Formula, Symmetry, System, Method, Remark, Result
gas-phase fragmentation [NiPr₂]⁺ (rearranged structure) → H⁺ + (CH₃)₂CHNC(CH₃)₂, -, parent molecule: diisopropylaminyl radical, ωB97M-V//ωB97X-D3(BJ), not checked against measurements, dissociation energy at 0 K 9.55 eV
H loss from cyclic CH₂CH₂CH₂CH₂CH₂CH₂* to cyclic CH₂CH₂CH₂CH₂CH₂CH* and adsorbed H on Al-terminated Al₃Ti(110), -, -, r2SCAN+rVV10//rev-vdW-DF2, not checked against measurements, reaction energy (each species adsorbed separately) 0.61 eV
"ZrO₂ in the polar orthorhombic Pca2_1 structure with La replacing 3.12% and Y replacing 3.12% of the cations, charge-balanced by vacancies on 1.56% of the O sites", -, "zero stress, single Zr₃₀LaYO₆₃ SQS cell, homogeneous polarization switching with polar and spacer layers interchanged", HSE06 on r2SCAN+rVV10 geometries, not checked against measurements, switching barrier 35.9 meV per formula unit
IrAl, Pm3̄m, "substitutional Ge on the Al sublattice at an anti-phase boundary on (110), fault vector 1/2[11̄1], slid laterally off the ideal configuration", PBEsol on r2SCAN geometries, not checked against measurements; the reference site may not be converged, "segregation energy (on the site nearest the fault plane, negative if bound) -1.218 eV"
the reaction Ti(N(CH3)2)2(Cp)* → Ti(N(CH3)2)2* + (Cp)* on N/Ti-terminated TiN(100), -, -, rev-vdW-DF2, this method missed its lab check; DFT didn't follow the whole path, activation barrier from the adsorbed reactant 1.18 eV
gaseous dmbd⁺, -, "doublet, cation of: 2,3-dimethyl-1,3-butadiene", ωB97X-D3(BJ), -, shortest C-H bond length 1.092 Å; longest C-H bond length 1.102 Å; shortest C-C bond length 1.390 Å; longest C-C bond length 1.498 Å
amorphous SiO2 with 4.1 OH per nm², -, "band of the Si-O stretch of OH bonded to Si (mixed with the motion of the slab's own bonds; one mode per cell) at the reacting site before the step O-H* + O-SiCl3* → (O)2SiCl2* + HCl (earlier: SiCl4 binds at O-H and loses Cl as HCl), 1.5 nm² cell", rev-vdW-DF2, "one small patch, and a learned potential made the glass", mean length of the stretching bonds 1.641 Å
pristine GaN(101̄0), -, "etch step *NH2 + *NH → *N + NH3(g) (NH3 forming from NH2 and a neighbouring NH; once the site has reacted with 3 HCl), cell area 0.99 nm²", transition-state theory on r2SCAN+rVV10, not checked against measurements; the initial surface may have a lower form; the products lie above the transition state, log10 of the rate constant of crossing the barrier in s⁻¹ (25 °C) -38.4; log10 of the rate constant of crossing the barrier in s⁻¹ (250 °C) -15.9; log10 of the rate constant of crossing the barrier in s⁻¹ (600 °C) -3.9
coordination change in water from six-coordinate octahedral [ZnF₂(H₂O)₄] to five-coordinate trigonal bipyramidal [ZnF₂(H₂O)₃] (both in the singlet state), -, atom balance closed with H2O(liq), LC-ωPBE-D3(BJ)/SMD//B3LYP-D4 with no outer waters, not checked against measurements, standard Gibbs energy change at 25 °C -11.7 kJ/mol
"lanthanum-doped Hf₀.₇₅Zr₀.₂₅O₂ in the polar Pca2_1 phase, La on 6.25% of cation sites with compensating V_O on 1.56% of O sites", -, "zero external stress, one Hf₂₃Zr₇La₂O₆₃ SQS supercell, one domain, index 1 for the long axis and 3 for the polar axis, pointing along P relative to fluorite", r2SCAN+rVV10, not checked against measurements, piezoelectric constant e33 -1.48 C/m²; piezoelectric constant e31 -1.57 C/m²; piezoelectric constant e32 -1.60 C/m²; piezoelectric constant e15 -0.28 C/m²; piezoelectric constant e24 0.62 C/m²
conversion of surface-bound AlH₃F and RuOF₃ into surface-bound RuHOF₃ and AlH₂F on Ru(0001), -, -, harmonic transition-state theory on r2SCAN+rVV10//rev-vdW-DF2, "the same calculation in rev-vdW-DF2 missed its lab check on barriers; the path may rise further; only an estimate, as no saddle converged", "log10 of the forward rate constant in s⁻¹ (200 °C, per site at unit coverages) 2.0; log10 of the forward rate constant in s⁻¹ (300 °C, per site at unit coverages) 3.9; log10 of the forward rate constant in s⁻¹ (400 °C, per site at unit coverages) 5.2; log10 of the backward rate constant in s⁻¹ (300 °C, per site at unit coverages) 8.9"
unsupported (100) nanosheet comprising 8 cationic layers of orthorhombic Pca21-Hf₀.₅Zr₀.₅O₂, -, "polarization along c, alternating Hf and Zr planes, 2 O per 26 Å² cell on each surface replaced by 2 F each", r2SCAN+rVV10, not checked against measurements, spacing between cation layers 7 and 8 (counted from the polarization's positive face) 2.653 Å
gaseous FeH2(CO)2⁻, -, "doublet, anion of: dicarbonyldihydridoiron", ωB97X-D3(BJ), -, zero-point energy 0.778 eV; lowest harmonic wavenumber 78 cm-1; highest harmonic wavenumber 2022 cm-1
"isolated HCl molecule on unsupported graphene with a V6 pore (one hexagon removed) terminated by 6 H atoms, one per edge atom", -, -, HSE06-D3(BJ) on r2SCAN+rVV10 geometries, r2SCAN+rVV10 missed its lab check on the few such cases measured, "adsorption energy (in its physisorption well, negative if bound) -0.230 eV"
O₂/amorphous InGaZnO₄ adsorption system with a bare substrate, -, "non-dissociative adsorption, θ = 0.86 nm⁻²", rev-vdW-DF2//r2SCAN+rVV10, "not checked against measurements; one small patch, and a learned potential made the glass", adsorption energy (negative if bound) -0.19 eV
otherwise clean Si(001)-2×1 with its in-plane lattice constant strained by −3.0%, -, "reaction SiH2Cl* → SiHCl* + H* (decomposition of an adsorbed fragment; the group's H moves to a surface Si atom that is two bonds from its site, and its Si atom bonds to a surface Si atom that is two bonds from its site) at the two atoms of one dimer (Si-SiH2Cl and Si-Cl), 2.22 nm² supercell", r2SCAN+rVV10, not checked against measurements, "reaction energy (to the product, at the best site found) -0.90 eV"
180° domain wall of (010) orientation in Hf₀.₇₅₀Zr₀.₂₅₀O₂ in its polar orthorhombic Pca2_1 structure, -, "same tetragonal pattern on both sides, polar layers in registry, one random alloy configuration, 216-site supercell", LDA on r2SCAN+rVV10 geometries, not checked against measurements, "wall energy 423 mJ/m²; mean barrier for the wall to move one step, held flat (with oxygen staying in its cation tetrahedron) 47 mJ/m²"
elementary step AlHF₂* + * → AlF₂* + H* on RuAl(100) with Al termination, -, -, RPBE//rev-vdW-DF2, this method puts whole depositions too far uphill, reaction energy (each species adsorbed separately) 0.64 eV
a-Al₂SiO₅, -, "reaction Si-O + H2O → Si-OH + H-O of one molecule with one Si-O bond, at a typical Si–O–Si linkage of 144°, breaking bond 1.61 Å, target Si bonded to 4 O, leaving O to 2 Si", rev-vdW-DF2 on r2SCAN+rVV10 geometries, not checked against measurements; a learned potential made the glass; other bonds change too; the search is unsure in glasses with a metal, energy of the molecule beside the bond before it reacts (relative to the free gas and the empty glass) -1.28 eV
"amorphous MoO₃ with an OH density of 4.1 nm⁻², as a model of native Mo oxide", -, "reaction O-H* + Ru(tmm)(CO)3 → O-Ru(CO)3(tmm·H)* (Ru(tmm)(CO)3 = tricarbonyl(trimethylenemethane)ruthenium), surface cell area 1.46 nm²", optB88-vdW//r2SCAN+rVV10, not checked against measurements; one patch of a glass that a learned potential made, reaction energy (from the separated reactants to the adsorbed products) -1.44 eV
*AlH₂ + *CuCl → *AlH₂Cl + *Cu on Al-terminated θ-phase CuAl₂(001), -, -, r2SCAN+rVV10//rev-vdW-DF2, "the same calculation in rev-vdW-DF2 missed its lab check; the saddle is only one stage's, and another may be higher; a lower minimum lies just before the saddle; DFT didn't follow the whole path", activation barrier from the separately adsorbed reactants 0.24 eV
β-Si₃N₄(0001) bearing 6.0 NH₂ groups and 6.0 NH groups per nm², -, "reaction N-Hf(NH2)2(NMe2)* + NH3 → N-Hf(NH2)3* + HNMe2 (co-reactant's ligand exchange; following N-H* + Hf(NMe2)4 → N-Hf(NMe2)3* + HNMe2 and then N-Hf(NMe2)3* + NH3 → N-Hf(NH2)(NMe2)2* + HNMe2 and then N-Hf(NH2)(NMe2)2* + NH3 → N-Hf(NH2)2(NMe2)* + HNMe2; the grafted Hf is bonded to one N, one NH and one NH2 of the surface), 1.50 nm² supercell", transition-state theory on rev-vdW-DF2//r2SCAN+rVV10, r2SCAN+rVV10 missed its lab check on barriers; the products lie above the transition state, "log10 of the rate of crossing the barrier in s⁻¹ (from the gas at 1 Torr, per free site, 100 °C) 0.7; log10 of the rate of crossing the barrier in s⁻¹ (from the gas at 1 Torr, per free site, 200 °C) 0.9; log10 of the rate of crossing the barrier in s⁻¹ (from the gas at 1 Torr, per free site, 300 °C) 1.1; log10 of the rate of crossing the barrier in s⁻¹ (from the gas at 1 Torr, per free site, 400 °C) 1.3; log10 of the rate constant of crossing the barrier in s⁻¹ (from the adsorbed state, 100 °C) 3.6; log10 of the rate constant of crossing the barrier in s⁻¹ (from the adsorbed state, 200 °C) 5.6"
gaseous ZrCl2(OEt)⁻, -, "singlet, anion of: dichloro(ethoxo)zirconium", ωB97X-D3(BJ), -, Zr-Cl distance (center to ligand) 2.413 Å; Zr-O distance 1.925 Å; Cl-Zr-Cl angle 126 degrees; Cl-Zr-O angle 117 degrees
P42/nmc tetragonal Hf₀.₅Zr₀.₅O₂ containing 12.5% cerium on the metal sites, -, "on a (111) polar-phase template at +2% epitaxial strain, in its own energetically favored orientation, one Hf₁₄Zr₁₄Ce₄O₆₄ quasirandom configuration", r2SCAN+rVV10, "the tetragonal cell is distorted, and is tetragonal only on average", density 7.998 g/cm³; effective polar phonon frequency 249 cm-1
the gas-phase dissociative ionization e⁻ + CH2NHMe → CH2=NH + CH3⁺ + 2 e⁻, -, parent molecule: methylaminomethyl radical, CCSD(T)//ωB97X-D3(BJ), not checked against measurements, thermochemical threshold energy at 0 K 10.57 eV
Mo(110) with adsorbed Al(CH₃)₂, -, -, rev-vdW-DF2, "this method missed its lab check; some starts fell apart, so it may be short-lived", "formation energy (against Al(s), CH4(g) and H2(g)) -0.16 eV"
3C polytype of SiC (F-43m) with indium substituting for 3.7% of the carbon at a dopant density of 1.8×10²¹ cm⁻³, -, "neutral dopants in a periodic supercell, undoped r2SCAN lattice parameters, without SOC", HSE06 on r2SCAN geometries, not checked against measurements, shift of the valence band edge on doping (aligned at the host's cores) -0.263 eV; spectral weight kept by the valence band edge 80 %; share of the valence band edge on In 0.8 %; spin splitting of the valence band edge (minority minus majority) 0.006 eV; shift of the conduction band edge on doping (aligned at the host's cores) 0.018 eV; spectral weight kept by the conduction band edge 90 %
amorphous In-Zn oxide (In:Zn = 1:2), -, "Zn atom (bonded to 3 O at 1.90 to 1.92 Å), defect-free, quenched sample 2", LAK on r2SCAN geometries, such values missed their lab check; a learned potential made the glass, quadrupole coupling C_Q of ⁶⁷Zn 54.1 MHz
the aqueous cleavage of the Si-H bond of Si(SiH3)(NH2)(OH)-H (a cluster model of silicon with nitrogen) by F⁻, -, "3 further explicit waters, etchant at 1 mol/L, an alternative to the lowest path found, associative path", ωB97M-V/C-PCM//B3LYP-D4, this method missed its lab check, Gibbs energy barrier at 25 °C (largest rise from the reactants or any minimum reached first) 79.3 kJ/mol
sinoite (Si₂N₂O), -, "H at an interstitial site paired with H at an interstitial site, ground-state structure at each charge state q", DFT (r2SCAN), the pair may not be bound; not checked against measurements, "relaxation volume (charge +2, Fermi level at the valence band top) -6.3 Å³; relaxation volume (charge +2, Fermi level at the conduction band bottom) 15.0 Å³; slope of the formation energy with tensile biaxial strain in the (001) plane (charge +2, Fermi level at the valence band top) 98 meV/%; slope of the formation energy with tensile strain under uniaxial stress along [100] (charge +2, Fermi level at the valence band top) 36 meV/%"
α-Al2O3, R-3c, "C on O's site, charge +3, spin 1/2, about C1 symmetry", hybrid DFT (HSE06), -, net spin on all the Al atoms 0.10 electrons; net spin on all the C atoms 0.62 electrons; net spin on all the O atoms 0.28 electrons
gas-phase dissociative ionization e⁻ + Nb(OEt) → Nb + OEt⁺ (rearranged) + 2 e⁻, -, -, ωB97M-V//ωB97X-D3(BJ), not checked against measurements, thermochemical threshold energy at 0 K 10.39 eV